Simulation summary

Formula, Symmetry, Case, Method, Remark, Result, expt.
niobium arsenide (NbAs), R3m, -, LAK, -, density of states within about 0.2 eV of the Fermi energy 0.591 states/eV per atom; mean Fermi velocity ⟨v_F⟩ 3.175 10⁵ m/s, -
Ba2SrS3, Immm, -, GGA-PBEsol, doubtful, conduction-band effective mass 0.42 m_0, -
barium ruthenium arsenide (BaRuAs), P4/nmm, -, HSEsol, -, C33 30.87 GPa; C44 5.68 GPa; Poisson's ratio from the Hill-averaged bulk and shear moduli 0.247, -
strontium calcium mercury germanide (SrCaHgGe), I-4m2, -, HSE, -, V/N 28.0 Å³/atom, -
BeMg3Te3S, Cm, -, vdW-DF3-opt2, -, calculated electronic band gap 2.09 eV, -
cadmium mercury selenide (Cd5HgSe6), P31m, -, HSE, -, calculated direct band gap 1.274 eV, -
La-Zr-Pd compound LaZrPd2, P4/mmm, -, GGA-PBEsol, -, bulk modulus K 102 GPa, -
Ag3AuTeSe, R3, -, DFT-LDA, -, largest normal-mode wavenumber at the simulation cell's Brillouin-zone center 215.0 1/cm, -
magnesium yttrium oxide (MgY2O4), Cmce, -, HSE, doubtful, hole effective mass (harmonic mean over directions) 1.742 m_0, -
Ba-Mg-Cu compound BaMg2Cu2, I4/mmm, -1.5% uniaxial strain along [001], SG4, -, density of states within about 0.2 eV of the Fermi energy 0.583 states/eV per atom; uniaxial normal stress (compression negative) -0.472 GPa, -
NaBaAgSnTe4, I-4, -, GGA-PBEsol, doubtful: the cell is unstable against strain in DFT, C11 46.65 GPa; C12 31.04 GPa; C13 16.72 GPa; C33 29.73 GPa; C44 8.83 GPa, -
sodium tin aluminum fluoride (NaSnAlF6), P1, -, GGA-PBEsol, doubtful, conduction-band effective mass 0.79 m_0, -
Cd3ZnTe3S, Pmm2, -2% uniaxial strain along [001], DD-RSH-CAM+SOC, -, calculated electronic band gap 1.44 eV, -
Hf2Zr2O, P-3m1, -, HSE12s, doubtful: the cell is unstable against strain in DFT, C44 72.39 GPa; Poisson's ratio from the Hill-averaged bulk and shear moduli 0.278; v_L (polycrystal) 4.803 km s⁻¹; polycrystalline transverse sound velocity 2.665 km s⁻¹; Debye temperature from elastic constants 332.2 K, -
sodium silver gold fluoride (Na2AgAuF8), Fmmm, -, r²SCAN, -, formation energy from the elements -1.90 eV per atom, -
palladium aluminum oxide (PdAlO2), R-3m, -, r²SCAN, -, V/N 10.4 Å³/atom, -
FeCoB2, Imm2, -, MACE-MPA-0 (machine-learned potential), -, Voigt–Reuss–Hill shear modulus 106.3 GPa; VRH Young's modulus 273.0 GPa; Poisson's ratio from the Hill-averaged bulk and shear moduli 0.284; v_L (polycrystal) 7.241 km s⁻¹; polycrystalline transverse sound velocity 3.975 km s⁻¹; Debye temperature from elastic constants 648.6 K, -
HfNbMo, Imma, -, r²SCAN, -, V/N 18.8 Å³/atom, -
cesium sodium indium iodide (Cs2NaInI4), P2/m, +3% biaxial strain in the (001) plane, MACE-MPA-0 (machine-learned potential), -, ΔE vs. the undeformed cell 3.297 meV atom⁻¹; ⟨σ_∥⟩ (tension positive) 0.322 GPa, -
indium aluminum nitride (In3AlN4), P-43m, -1% biaxial strain in the (001) plane, PBEsol on HSE06 bands + SOC, -, "μ_n (directional avg., T = 300 K) 1632 cm²/Vs; mean μ_e in the strained plane at 300 K 1634 cm²/Vs; out-of-plane electron mobility at 300 K under in-plane strain 1629 cm²/Vs; isotropically averaged hole mobility (T = 300 K) 23.34 cm²/Vs; μ_h (strain-plane average, 300 K) 26.48 cm²/Vs; mobility of holes along the normal to the strained plane at T = 300 K 17.07 cm²/Vs", "In0.75Al0.25N (alloy, P63mc): electron mobility = 2 cm²/(V s) (film, 8e+19 carriers per cm³)"
gadolinium copper manganese germanide (GdCuMnGe2), I-4m2, "-3.6% biaxial strain in the (100) plane, other dimensions held", SevenNet-l3i5 (machine-learned potential), without LO-TO splitting, top zone-centre optical mode 249 1/cm, -
TiV2CN2, P3m1, -, BEEF-vdW, -, V/N 9.3 Å³/atom, -
CeCuSeTe, R-3m, -, DFT-LDA, -, magnetic moment per atom 0.23 μB per atom, -
AgInSn, P42/mmc, -, GGA-PBEsol, without LO-TO splitting, top zone-centre optical mode 150 1/cm, -